Computed values

The reaction thiophene → C4H4S* (with its ring open) on bare Ru(0001) (1.01 nm² cell) was studied in r²SCAN+rVV10 (remark: not checked against measurements), where its final-state energy with products adsorbed, relative to reactants at infinite separation equals -4.03 eV.

Within r²SCAN+rVV10//rev-vdW-DF2, the reaction MoHCp2* → MoCp2* + H* on Mo(110) (remark: this method puts whole depositions too far uphill) is found to have a ΔE_r (each adsorbed species calculated separately) of -0.17 eV.

the reaction Nb(CH3)Cl2* → Nb(CH3)Cl* + Cl* on Si-terminated NbSi2(10-12) was studied in RPBE//rev-vdW-DF2 (remark: this method puts whole depositions too far uphill; the surface itself rearranges), where its ΔE_r (each adsorbed species calculated separately) equals -0.12 eV.

Within RPBE//rev-vdW-DF2, the reaction of an adsorbed hydrogen atom with Ti(CH3)Cl3* to produce surface-bound TiCl3 and CH4 species on the Si-terminated C49-TiSi2(021) facet (unit cell with a < c < b) (remark: this method puts whole depositions too far uphill; the surface itself rearranges) is found to have a ΔE_r (each adsorbed species calculated separately) of -0.85 eV.